First-principles data

amorphous In-Ga-Zn oxide (In:Ga:Zn = 1:2:1), Zn atom (neighbours O at 1.90, 1.94 and 2.00 Å; nearest metal Ga at 2.85 Å; 1.85 Å from the defect) with the most spin in its sphere at an O vacancy (charge +1; the missing O was bonded to 1 Ga and 3 Zn; nearest metals Zn at 1.8 Å, Zn at 1.8 Å, Zn at 2.1 Å, Ga at 2.7 Å and In at 3.5 Å)
functional: HSE06 on r2SCAN geometries
remark: a learned potential made the glass; it may ionize in a larger cell; this form is never the stable one in HSE06
l = 0 component of the spin population in the atom's PAW augmentation sphere: 0.060 electrons
p spin population ρp inside the atom's PAW sphere: 0.048 electrons
on-site d spin population (PAW sphere): 0.008 electrons

H interstitial in amorphous In-Ga-Zn-O (In:Ga:Zn = 1:1:2), Fermi level at the conduction band minimum, against ½H2
functional: DFT-r2SCAN
remark: a learned potential made the glass; not checked against measurements
sample-to-sample standard deviation of the lowest-energy-site formation energy, charge state +1: 0.14 eV
σ(E_f) across samples (lowest-energy site, q = -1, only the hydride for q = -1): 0.19 eV

Ti–ligand bond breaking in Ti(HN(CH3)2)(NH2)* to produce Ti(NH2)* + HN(CH3)2* on the N/Ti-terminated TiN(100) slab
functional: rev-vdW-DF2
remark: this method missed its lab check
intrinsic activation energy of the surface step, from the adsorbed reactant: 0.98 eV

Al3Sc (Pm-3m), Cr on Al's site at the superlattice intrinsic stacking fault on (111), with a shift of 1/3[-1-12]
functional: PBEsol on r2SCAN geometries
remark: not checked against measurements
ΔE_seg (site adjacent to the fault plane, nearest position, negative = segregation favored): -0.217 eV

TaCl3* dissociation to TaCl2* + Cl* over ε-TaN(10-11) with N termination
functional: harmonic transition-state theory on rev-vdW-DF2
remark: this method missed its lab check on barriers
log10 k_fwd (s⁻¹) at 200 °C: 9.9
log10 k_fwd (s⁻¹) at 300 °C: 10.3
log10 k_fwd (s⁻¹) at 400 °C: 10.6
log10 of the reverse reaction rate per site in s⁻¹ at unit coverages and 300 °C: 5.8
log10 of the reaction probability per gas-surface collision at 300 °C: 0.0

amorphous mixed oxide of indium, gallium and zinc in the atomic proportions 4:2:3, O atom (bonded to 2 In and 2 Zn; 3.10 Å from the defect) at an O vacancy (charge 0; the missing O was bonded to 2 In and 1 Ga; nearest metals Ga at 1.4 Å, In at 1.8 Å, In at 2.3 Å, Zn at 2.7 Å and Zn at 3.4 Å)
functional: LAK on r2SCAN geometries
remark: such values missed their lab check; a learned potential made the glass
¹⁷O quadrupole coupling constant (C_Q): -1.76 MHz

the gas-phase reaction VMe4 + NH3 → VMe3(NH2) + CH4
functional: transition-state theory on CCSD(T)//PBE0-D3(BJ)
remark: not checked against measurements; the barrier from the reactants' complex may be much higher
log10 of the pseudo-first-order rate coefficient (s⁻¹) at 200 °C under 100 Pa of the co-reactant: -4.6
log10 of the pseudo-first-order rate coefficient (s⁻¹) at 300 °C under 100 Pa of the co-reactant: -3.4
log10 of the pseudo-first-order rate coefficient (s⁻¹) at 400 °C under 100 Pa of the co-reactant: -2.6

organosilicate glass (SiCOH) with CH3/Si = 1/3 (Si30C10O55H30 model), one He atom
functional: r2SCAN on r2SCAN+rVV10 geometries
remark: not checked against measurements; the glass is a bond-switching model
ΔE_sol (free gas → lowest-energy site, negative if exothermic, median over 5 cells): 0.00 eV

O/diamond(100), coverage 7.9 O nm⁻², adsorbed on the clean 2×1 reconstruction with symmetric dimers, removal of one surface atom as CO(g), 1.01 nm² cell
functional: HSE06//r2SCAN+rVV10
remark: not checked against measurements; a rebuilt layer, which a real surface needn't reach; an upper bound; r2SCAN+rVV10's magnetism here may be an artefact
minimum removal energy over the sites sampled, any ligands coming from the surface: 2.57 eV

amorphous In-Ga-Zn oxide (In:Ga:Zn = 2:1:2), O atom (neighbours Zn at 1.97 Å (which has 4 O), Zn at 2.04 Å (5 O), In at 2.11 Å (5 O), In at 2.18 Å (6 O)), defect-free, quenched sample 4
functional: r2SCAN ΔSCF
remark: not checked against measurements; a learned potential made the glass
XPS chemical shift ΔEb of the O 1s level relative to its mean in the defect-free film: 0.15 eV

amorphous mixed oxide of indium, gallium and zinc in the atomic proportions 3:2:1, In atom (bonded to 5 O; to 4 O without the defect; 2.76 Å from the defect) at interstitial H (charge -1; as a hydroxyl; nearest metals Ga at 2.4 Å, In at 2.8 Å, In at 2.9 Å, In at 3.1 Å and Ga at 3.1 Å)
functional: DFT-r2SCAN
remark: not checked against measurements; a learned potential made the glass; metals trap two of the electrons, and in HSE06 such forms are almost never as stable as charge +1; includes a lasting rearrangement of the glass; without the cell's charged background, about 0.2 eV higher per unit of positive charge; with the core hole its sign may differ
initial-state In 1s core-level shift (CLS) from the mean In binding energy in the defect-free film: -0.32 eV
In 1s binding energy shift in the initial-state approximation, relative to the same atom without the defect: -0.41 eV

subsurface interstitial Cl under the Si-terminated C54-TiSi2(111) surface, axes a < b < c, 1.5 Cl atoms/nm², most stable site 2.15 to 4.3 Å deep
functional: r2SCAN+rVV10 on rescaled rev-vdW-DF2 geometries
remark: the same calculation in rev-vdW-DF2 missed its lab check on pure metals; the clean surface is partly reconstructed; metastable, as a structure with a displaced host atom lies over 1 eV lower
E_abs of Cl (gas ref. HCl − 0.5 H2, exothermic negative): 4.18 eV
E_rel with respect to Cl_ads: 5.18 eV

amorphous Si3N4 with 4.3 NH2 and 4.3 NH per nm², reaction [C6H4N3]* + HfCl4 → Cl* + [C6H4N3]HfCl3 at a full inhibitor layer of benzotriazole (bound by benzotriazole + NH2* → C6H4N3* + NH3; 3.4 per nm²), less one molecule per cell,, 1.16 nm² cell, gas at 10 Pa
functional: transition-state theory on rev-vdW-DF2//r2SCAN+rVV10
remark: not checked against measurements; an unconfirmed saddle; its edge-sharing tetrahedra may be unusually reactive; one patch of a glass that a learned potential made; the slab has a lower form; with estimated vibrations
Arrhenius activation energy of the reaction from the adsorbed state at 250 °C: 0.76 eV
base-10 logarithm of the unimolecular rate constant from the adsorbed state in s⁻¹ at 250 °C: 5.8
common logarithm of the rate coefficient for the reverse process (per second) at 250 °C: 9.0
log10 of the fraction of impinging molecules that react at 250 °C: -2.6

amorphous InGaZnO4 with 6.9 OH groups/nm², surface O atom (bonded to Ga and 2 Zn; accepting an H bond from O; 2.9 Å below the adsorbate-free surface's top heavy atom) beside intact adsorbed SiMe2(NMe2)2, coverage 0.86 per nm²
functional: HSE06 ΔSCF on r2SCAN+rVV10 geometries
remark: its lab check passed, but had no case like this; one small patch, and a learned potential made the glass; the surface is metastable, as it has a lower form; a bond of the surface opens
binding energy Eb of the oxygen 1s level with respect to the vacuum level of the surface without adsorbates (calibrated to one measured line): 535.06 eV
O 1s chemical shift referenced to the substrate's own O 1s line: 0.52 eV

Cl + Ta system (two neutral atoms in free space), lowest electronic state found, head-on collision, by centre-of-mass energy
functional: scalar-relativistic Hartree-Fock
remark: not checked against measurements; lacks spin-orbit coupling, which matters here
minimum approach distance at an energy of 1 eV: 1.803 Å
minimum approach distance at an energy of 3 eV: 1.731 Å
minimum approach distance at an energy of 10 eV: 1.573 Å
minimum approach distance at an energy of 30 eV: 1.354 Å
minimum approach distance at an energy of 100 eV: 1.073 Å

bare W(110) surface, Hf atom (in Cl3Hf; bonded to 3 Cl, and to 4 W of the surface) of the adsorbed product of the step HfCl4 → HfCl3* + Cl*, coverage 0.88 per nm²
functional: r2SCAN ΔSCF on r2SCAN+rVV10 geometries
remark: its lab check passed, but had no case like this; its calibration, in a metal, may not carry over; the product may have lower forms; less sure for a transition metal in a compound
EB(Hf 4f7/2) (EF = 0, calibrated to one experimental line): 15.38 eV